Simulation summary

Crystal	Symmetry	Case	Method	Remark	Result
Sc6Sn2S	P-3m1	-	DFT-LDA	-	DOS near E_F (about ±0.4 eV) 1.126 states/eV per atom
In5N3P2	R3m	-	DFT-LDA	-	DOS near E_F (about ±0.4 eV) 0.086 states/eV per atom
Sr5InGe2	Fmmm	-	rev-vdW-DF2	-	DOS near E_F (about ±0.4 eV) 0.750 states/eV per atom
UV2	Fd-3m	point defect La(U), sublattice concentration 1/8	GGA-PBEsol	-	DOS near E_F (about ±0.4 eV) 1.777 states/eV per atom
YLu2AlLa12O4	Pmm2	-	r²SCAN	-	DOS near E_F (about ±0.4 eV) 0.900 states/eV per atom; mixing enthalpy with respect to Pmma YLuLa6O2 and Pmma LuAlLa6O2 10.06 meV atom⁻¹
Ta2WMo5N8	P3m1	V substituting for Mo (site 4 of 5), 20% V	HSE12	-	DOS near E_F (about ±0.4 eV) 0.246 states/eV per atom
MnNiGe	Pnma	-	GGA-PBEsol	-	DOS near E_F (about ±0.4 eV) 0.520 states/eV per atom; spin polarization near E_F -39.93 %; maximum spin magnetic moment on a single atom 2.875 μ_B
RhIn5	I4/mcm	Pb substituting for In (10-fold site), 1 in 20	OFR2	doubtful	DOS near E_F (about ±0.4 eV) 0.397 states/eV per atom
Cr2Ni5Rh	I4/mmm	-	OFR2	-	DOS near E_F (about ±0.4 eV) 1.221 states/eV per atom; spin polarization near E_F 54.74 %; maximum spin magnetic moment on a single atom 2.281 μ_B
Co2Pd3	R-3m	-	r²SCAN+rVV10	-	DOS near E_F (about ±0.4 eV) 1.010 states/eV per atom; spin polarization near E_F -55.37 %; maximum spin magnetic moment on a single atom 2.111 μ_B
Ti9VSi6	P312	neutral point defect O(i), 32 atoms per supercell	GGA-PBEsol	-	DOS near E_F (about ±0.4 eV) 0.643 states/eV per atom
PtCoO2	R-3m	-	GGA-PBEsol	doubtful	DOS near E_F (about ±0.4 eV) 0.268 states/eV per atom